First-principles data

Compound, Symmetry, System, Functional, Result
Ge3Si2C, P3m1, +2.4% isotropic strain within the (11-20) plane, r2SCAN, lattice parameter along the a axis 3.774 angstrom; c-axis length 9.331 angstrom; ρ_calc 4.203 g/cm³; mean NN distance 2.176 angstrom; minimum first-shell distance around Ge 2.220 angstrom; maximum first-shell bond length around germanium 2.485 angstrom
VRh2Ga, Fm-3m, -, rSCAN, formation energy from the elements -0.6 eV/atom
NiAgGaAl, F-43m, -, r2SCAN, average DOS within approximately ±0.2 eV of the Fermi level 0.233 states/eV per atom; average band velocity magnitude at EF 10.96 10⁵ m/s; direction-averaged ωp 7.350 eV; (ρλ)_avg over directions 10.09 10⁻¹⁶ Ω m²
Ca3Se2Te, P-3m1, -, PBEsol, minimum optical phonon frequency ω_min at the Γ point (imaginary modes negative) 82.74 cm-1; ⟨ε∞⟩ 6.283; directionally averaged linear coefficient of thermal expansion (CTE) at 300 K 15.01 ppm/K; CTE perpendicular to c at 300 K 15.39 ppm/K; linear expansion coefficient α∥c at 300 K 14.24 ppm/K; Gruneisen gamma at 300 K 1.469
VTaC, R3m, -, r2SCAN, in-plane ρλ product 15.01 10⁻¹⁶ Ω m²; out-of-plane (c-axis) ρλ product 12.04 10⁻¹⁶ Ω m²
InAl2NAs2, P3m1, -1.5% isotropic strain within the (0001) plane, PET-OMAD-S (machine-learned potential), E(ε) − E(0) 4.788 meV per atom; mean in-plane stress σ∥ (positive = tensile) -2.607 GPa
ZrV3Ru4, Im-3m, -, PBEsol, net magnetic moment μ 0.2 μB/atom
MgTlAs, P4/nmm, -, r2SCAN, minimum optical phonon frequency ω_min at the Γ point (imaginary modes negative) 44.00 cm-1